Calculated properties

Formula  System  Theory  Remark  Result
Langmuir–Hinshelwood step cyclo[C(CH2CH3)(O)CCHCHCH](a) + O(a) → cyclo[C(CH2CH3)(O)CCCHCH](a) + OH(a) over Ru(10-15)  -  rev-vdW-DF2  -  breaking C-H bond distance at the TS 1.47 Å; length of the forming H-O bond in the transition state 1.33 Å; absolute value of the transition-state imaginary frequency, frozen slab 1667 cm^-1; net charge on the adsorbate at the saddle point (Bader partitioning) -1.82 e; zero-point energy contribution to the forward activation barrier -0.16 eV
the reaction cyclo[CCHCH(O)CHCHCH]* → cyclo[CCH(O)CHCCHCH]* + H* on W(110)  -  rev-vdW-DF2  -  breaking C-H bond distance at the TS 1.68 Å; absolute value of the transition-state imaginary frequency, frozen slab 992 cm^-1; net charge on the adsorbate at the saddle point (Bader partitioning) -2.36 e; zero-point energy contribution to the forward activation barrier -0.19 eV
reaction Ni(CH2CHCH2)(Cp)* → Ni(CH2CHCH)(Cp)* + H* on Ni/Si-terminated NiSi(111)  -  rev-vdW-DF2  -  breaking C-H bond distance at the TS 1.66 Å; absolute value of the transition-state imaginary frequency, frozen slab 814 cm^-1; net charge on the adsorbate at the saddle point (Bader partitioning) -0.93 e; zero-point energy contribution to the forward activation barrier -0.17 eV
step in which adsorbed C2H5 and adsorbed O react to give adsorbed CH3CH and adsorbed OH on Mo(321)  -  rev-vdW-DF2  -  breaking C-H bond distance at the TS 1.45 Å; length of the forming H-O bond in the transition state 1.21 Å; absolute value of the transition-state imaginary frequency, frozen slab 1357 cm^-1; net charge on the adsorbate at the saddle point (Bader partitioning) -1.47 e; zero-point energy contribution to the forward activation barrier -0.16 eV
CH2CH* → CH2C* + H* on the Mo/Si-terminated (110) surface of tetragonal MoSi2  -  rev-vdW-DF2  -  breaking C-H bond distance at the TS 1.48 Å; absolute value of the transition-state imaginary frequency, frozen slab 876 cm^-1; net charge on the adsorbate at the saddle point (Bader partitioning) -1.72 e; zero-point energy contribution to the forward activation barrier -0.16 eV
the reaction HCHO* → HCO* + H* on Ir(111) precovered with 1.9 (MeCp) per nm²  1.61 nm² cell  rev-vdW-DF2  the saddle is mainly another motion than the bond's breaking  breaking C-H bond distance at the TS 1.18 Å; absolute value of the transition-state imaginary frequency, frozen slab 153 cm^-1; net charge on the adsorbate at the saddle point (Bader partitioning) -0.51 e; zero-point energy contribution to the forward activation barrier -0.07 eV
surface reaction cyclo[CH(CH2CH3)CH2CH2CH2CH2]* → cyclo[C(CH2CH3)CH2CH2CH2CH2]* + H* on a CsCl-type RuSi(110) surface terminated by both Ru and Si  -  rev-vdW-DF2  -  breaking C-H bond distance at the TS 1.85 Å; absolute value of the transition-state imaginary frequency, frozen slab 423 cm^-1; net charge on the adsorbate at the saddle point (Bader partitioning) -0.23 e; zero-point energy contribution to the forward activation barrier -0.15 eV
the reaction CH3CCH3* → CH3CCH2* + H* on Al-terminated γ-TiAl(110)  -  rev-vdW-DF2  -  breaking C-H bond distance at the TS 1.55 Å; absolute value of the transition-state imaginary frequency, frozen slab 1044 cm^-1; net charge on the adsorbate at the saddle point (Bader partitioning) -1.95 e; zero-point energy contribution to the forward activation barrier -0.21 eV
reaction Rh(Cp)* + O* → Rh(cyclo[CCHCHCHCH])* + OH* on Rh(211)  -  rev-vdW-DF2  -  breaking C-H bond distance at the TS 1.38 Å; length of the forming H-O bond in the transition state 1.21 Å; absolute value of the transition-state imaginary frequency, frozen slab 1310 cm^-1; net charge on the adsorbate at the saddle point (Bader partitioning) -0.50 e; zero-point energy contribution to the forward activation barrier -0.12 eV
CH2CH* decomposition to CH2C* + H* over Mo/N-terminated β-Mo2N(001)  -  rev-vdW-DF2  -  breaking C-H bond distance at the TS 1.36 Å; absolute value of the transition-state imaginary frequency, frozen slab 340 cm^-1; net charge on the adsorbate at the saddle point (Bader partitioning) -1.03 e; zero-point energy contribution to the forward activation barrier -0.05 eV
elementary step cyclo[CH2CH2CHCHCH]* → CpH* + H* over Ni(111)  -  rev-vdW-DF2  -  breaking C-H bond distance at the TS 1.42 Å; absolute value of the transition-state imaginary frequency, frozen slab 700 cm^-1; net charge on the adsorbate at the saddle point (Bader partitioning) -0.28 e; zero-point energy contribution to the forward activation barrier -0.13 eV
the reaction cyclo[CH2CH2CHCHCH]* → CpH* + H* on Al-terminated Al3Ta(110)  -  rev-vdW-DF2  -  breaking C-H bond distance at the TS 1.76 Å; absolute value of the transition-state imaginary frequency, frozen slab 680 cm^-1; net charge on the adsorbate at the saddle point (Bader partitioning) -0.91 e; zero-point energy contribution to the forward activation barrier -0.22 eV